First-principles data

Calculations on H₂In₃La₃Pt₃ in P-62m, #189 with DFT (r2SCAN) yield a net moment of 0.00 μB per atom.

Calculations on HfO2: monoclinic HfO2 with 1 Cu, 1 F and 1 H added, and 1 O removed, in charge state +1, structure 2f0e45 with PBEsol yield an energy from the start of -1.81 eV.

Calculations on the Br–Si–Si–OH surface dimer under +1.5% strain with r2SCAN ΔSCF with a full core hole yield a O 1s shift of -0.24 eV and a Si 2p shift of the left atom of 0.65 eV.

With DFT (LDA), we obtain for S₈TlV₆ in P-3, #147 a volume of 14.7 Å³ per atom.